Task: estimate the r²SCAN+D3(BJ)-ATM result for a sheet of ZrBrCl (P21/m) (2 layers).
Answer: hole mass (harmonic mean over directions) 0.916 m_e